Calculated properties

Calculations on 2H-MoSe2 (P63/mmc) with P on 1.56% of the Se sites (5.0×10²⁰ cm⁻³) (bulk layered crystal, periodic array of neutral dopants, at the undoped r2SCAN+rVV10 lattice, no spin-orbit coupling) with LAK on r2SCAN+rVV10 geometries (remark: not checked against measurements) yield an unfolded-band spectral weight at k_F of 61 %, a P contribution to the band at the Fermi level of 8.6 % and a site-projected band weight at the Fermi surface (replaced atom, before doping) of 0.5 %.
Calculations on heavily doped InGaZnO₄ (R3m) in which 1.4×10²¹ tantalum atoms per cm³ replace 11.1% of the indium atoms (crystal with Ga and Zn in separate layers, periodic array of neutral dopants, at the undoped r2SCAN lattice, no spin-orbit coupling) with HSE06 on r2SCAN geometries (remark: not checked against measurements) yield an unfolded-band spectral weight at k_F of 64 %, a Ta contribution to the band at the Fermi level of 18 % and a site-projected band weight at the Fermi surface (replaced atom, before doping) of 1.9 %.
Calculations on 4.5×10²⁰ cm⁻³ Bi-doped SiC (polytype 3C, F-43m, C-site dopant fraction 0.926%) (periodic array of neutral dopants, at the undoped r2SCAN lattice, no spin-orbit coupling) with TASK on r2SCAN geometries (remark: not checked against measurements) yield an unfolded-band spectral weight at k_F of 68 %, a Bi contribution to the band at the Fermi level of 3.2 % and a site-projected band weight at the Fermi surface (replaced atom, before doping) of 0.3 %.
Calculations on hexagonal 2H-MoSe₂ (P63/mmc) with Se sites 1.56% occupied by Br (5.0×10²⁰ dopants/cm³) (bulk layered crystal, periodic array of neutral dopants, at the undoped r2SCAN+rVV10 lattice, no spin-orbit coupling) with LAK on r2SCAN+rVV10 geometries (remark: not checked against measurements) yield an unfolded-band spectral weight at k_F of 58 %, a Br contribution to the band at the Fermi level of 3.2 % and a site-projected band weight at the Fermi surface (replaced atom, before doping) of 0.3 %.